{"compound": "PdTe (palladium monotelluride)", "space_group": "R3m", "system": "(11-20) surface plane, film 5.5 angstroms in thickness", "method": "r2SCAN+rVV10", "remark": "doubtful: it includes the strain energy of another functional's geometry", "surface energy σ [J m-2]": 0.7}
{"compound": "MoW5", "space_group": "P4/mmm", "system": "(101) surface plane, film 12.0 angstroms in thickness", "method": "r2SCAN", "surface energy σ [J m-2]": 4.0}
{"compound": "Tl2ReCl2Br4", "space_group": "C2/m", "system": "(001) surface, 11.8 Å film", "method": "SevenNet-0 (machine-learned potential)", "remark": "not the ground state", "surface energy σ [J m-2]": 0.0}
{"compound": "Pd3MgP", "space_group": "P2_1/m", "system": "(010) surface plane, film 3.9 angstroms in thickness", "method": "SOGGA", "remark": "doubtful: it includes the strain energy of another functional's geometry", "surface energy σ [J m-2]": 1.2}
{"compound": "Mo4W8V", "space_group": "R-3m", "system": "(10-11) surface plane, film 11.4 angstroms in thickness", "method": "HSE06", "remark": "doubtful: it includes the strain energy of another functional's geometry", "surface energy σ [J m-2]": 3.9}
{"compound": "Hf4CN3", "space_group": "P-3m1", "system": "(10-10) surface plane, film 13.6 angstroms in thickness", "method": "rev-vdW-DF2", "remark": "doubtful: it includes the strain energy of another functional's geometry", "surface energy σ [J m-2]": 2.7}
{"compound": "ordered TlCl0.6Br0.4", "space_group": "C2/m", "system": "(010) surface plane, film 8.8 angstroms in thickness", "method": "r2SCAN", "surface energy σ [J m-2]": 0.2}
{"compound": "Li2Ta3N5", "space_group": "C2/m", "system": "(100) surface, 9.7 Å film", "method": "r2SCAN", "surface energy σ [J m-2]": 1.8}